bilayer of CdI2-type ZnCl2 on HfS2 in parallel AbC AbC stacking (sites lettered from the bottom) (sites lettered from the bottom, anions in capitals, strained to a common lattice) was studied in HSE06 on r²SCAN+rVV10 geometries (remark: not checked against measurements), where its valence band maximum relative to the vacuum above (at Γ) equals -6.874 eV, its share of the valence band maximum on layer 1 from the bottom equals 100 %, its share of the valence band maximum on layer 2 from the bottom equals 0.00 %, its conduction band minimum relative to the vacuum above (at M) equals -4.933 eV, its share of the conduction band minimum on layer 1 from the bottom equals 100 % and its share of the conduction band minimum on layer 2 from the bottom equals 0.00 %.

Within rev-vdW-DF2 with spin-orbit coupling, a bilayer of GaSe-type GaInSe2 (Se-Ga-In-Se from the bottom) on SnSe2 in AbC BccB stacking (sites lettered from the bottom, anions in capitals, strained to a common lattice) (remark: not checked against measurements) is found to have a valence band maximum relative to the vacuum above (at 0.21 of the way from Γ to K) of -6.042 eV, a share of the valence band maximum on layer 1 from the bottom of 21 %, a share of the valence band maximum on layer 2 from the bottom of 79 %, a conduction band minimum relative to the vacuum above (at M) of -5.618 eV, a share of the conduction band minimum on layer 1 from the bottom of 95 % and a share of the conduction band minimum on layer 2 from the bottom of 5 %.